* N on O's site with added H near the interface of amorphous Al2O3 on amorphous InGa3Zn2O8, 0.2 Å into the amorphous InGa3Zn2O8 from interface 1: HISS (remark: one site in one model; a metastable level in HSE06; the passivant doesn't stay bonded at the defect; includes a wider rearrangement of the stack; an unsure charge correction; the same calculation in HSE06 missed its lab check) transition level above valence band of amorphous InGa3Zn2O8 (+5/+4) 2.00 eV
* LaCl3(10-10), reaction La* + 3 Cl* + NMe3(g) → La vacancy + LaCl3(NMe3)(g) at a top La atom (originally bonded to 8 Cl), 1.96 nm² cell: rev-vdW-DF2//r²SCAN+rVV10 (remark: not checked against measurements) overall reaction energy per atom removed 3.11 eV
* excess Mo atom in non-crystalline Y2O3, q = 0, mean over supercells: r²SCAN (remark: not checked against measurements; a learned potential made the glass; charge or spin leaves the guest in some cells; a saddle is unconfirmed; may be too low, as a lower state was found; a lower path may be missing) barrier to migrate 10 Å from its lowest site 4.35 eV
* silicon vacancy (V_Si) in the vicinity of the Si(001)-HfSiO4 interface, 0.4 Å into the Si from interface 1, the upper (001) face of Si against HfSiO4, at a site bonded to 2 O + 2 Si: TASK (remark: one site in one model; one charge is only metastable; includes a wider rearrangement of the stack; not converged with the cell's size; the same calculation in HSE06 missed its lab check) transition level above valence band of Si (0/-1) 1.13 eV
* amorphous In-Zn oxide (In:Zn = 1:2), Zn atom (bonded to 4 O; 2.75 Å from the defect) at an O vacancy (charge +2; the missing O was bonded to 1 In and 3 Zn; nearest metals Zn at 2.3 Å, In at 2.4 Å, Zn at 2.8 Å, Zn at 2.9 Å and Zn at 3.0 Å): r²SCAN (remark: not checked against measurements; a learned potential made the glass; without the cell's charged background, about 0.2 eV higher per unit of positive charge; with the core hole its sign may differ) initial-state Zn 1s binding-energy shift (relative to its element's mean in the defect-free film) 0.53 eV, initial-state Zn 1s binding-energy shift (relative to the same atom without the defect) 0.37 eV
* dissociation of SiHCl3* into SiHCl2* and Cl* on the Si-terminated C54 TiSi2(111) surface precovered with 5.9 I atoms/nm², periodic surface cell of 1.36 square nanometres: harmonic transition-state theory on optB88-vdW//rev-vdW-DF2 (remark: the same calculation in rev-vdW-DF2 missed its lab check on clean surfaces' barriers; the layer has a lower arrangement that the search missed; the surface itself rearranges; only an estimate, as no saddle converged) log10 of the forward rate constant in s⁻¹ (200 °C) -8.4, log10 of the forward rate constant in s⁻¹ (300 °C) -4.9, log10 of the forward rate constant in s⁻¹ (400 °C) -2.5, log10 of the reaction probability per collision from the gas (300 °C, if the layer doesn't block it) -16.7
* diamond cubic Si [Fd-3m], interstitial Ti, charge 0, spin 1, about C3v symmetry, nucleus: Si with 4 Si at 2.35 to 2.36 Å, 4.52 Å from the atom with the most spin, mean of 3 alike: HSE06 (remark: the ground state is unsure) net spin on the atom (in its Voronoi cell) 0.002 electrons, net s spin on the atom (in its PAW sphere) -0.002 electrons, net p spin on the atom (in its PAW sphere) -0.003 electrons, net d spin on the atom (in its PAW sphere) 0.002 electrons
* the second intermediate in the aqueous cleavage of the Si-O bond of Si(OH)3-OH by HF2⁻, 6 further explicit waters, etchant at 1 mol/L, associative path; at this point: adduct: ωB97M-V/SMD//B3LYP-D4 Si-O Wiberg bond order (bond to the leaving group) 0.41, intrinsic atomic orbital charge on the central Si 1.92 e, intrinsic atomic orbital charge on the leaving O -0.72 e, Si-F Wiberg bond order (new bond) 0.51
* sapphire (Al2O3), complex formed by Hf incorporated on the Al sublattice and Si incorporated on the Al sublattice, charge +1, spin 1/2, about C3 symmetry, nucleus: Al with 6 O at 1.80 to 2.10 Å, 2.94 Å from the atom with the most spin, mean of 3 alike: DD-PBE0 on HSE06 geometries (remark: this charge is never the stable one; the isotropic part lacks core polarization) isotropic ²⁷Al hyperfine coupling a -3.11 MHz, axial ²⁷Al hyperfine coupling b (A∥ = a + 2b) 0.58 MHz
* bare w-ZnO(10-10), surface Zn atom (bonded to H and 3 O; 0.9 Å below the adsorbate-free surface's top heavy atom) beside the adsorbed product of the step SiH3* → SiH2* + H* (earlier: SiH3(NiPr2) dissociates at its bond to NiPr2), surface coverage 0.75 nm⁻²: PBEsol ΔSCF on r²SCAN+rVV10 geometries (remark: its lab check passed, but had no case like this; the product may have lower forms) core-level Zn 2p3/2 binding-energy shift (relative to the substrate's own line) 0.54 eV
* amorphous Si3N4 with 4.3 NH2 and 4.3 NH per nm², reaction N-H* + InMe3 → N-InMe2* + CH4 (first ligand exchange), computational cell spanning 1.16 nm^2: HSE06-D3(BJ)//r²SCAN+rVV10 (remark: its edge-sharing tetrahedra may be unusually reactive; one patch of a glass that a learned potential made) theoretical gap of the thin slab with its surface states (after the step, with any gaseous product gone) 4.22 eV, highest occupied level of the slab (after the step, with any gaseous product gone, relative to vacuum) -5.35 eV, lowest unoccupied level of the slab (after the step, with any gaseous product gone, relative to vacuum) -1.12 eV
* CuAu-I ordered GaInAs2, Hg incorporated on the Ga sublattice, alloy with ordered site occupancies, energetically preferred defect structure taken separately for each charge: HSE06 (remark: not checked against measurements) lowest principal value of the elastic dipole (positive if it expands the crystal) (charge -1, Fermi level at the valence band top) 3.5 eV, middle principal value of the elastic dipole (positive if it expands the crystal) (charge -1, Fermi level at the valence band top) 3.5 eV, highest principal value of the elastic dipole (positive if it expands the crystal) (charge -1, Fermi level at the valence band top) 5.3 eV